Calculated properties

ZnSiN2 in R3m, +0.5% isotropic strain within the (0001) plane by MACE-MPA-0 (machine-learned potential) → volume 10.9 Å³ per atom
MnPtAs in P-62m, spins ferromagnetic by LDA (remark: doubtful: it includes the strain energy of another functional's geometry) → formation energy 0.07 eV per atom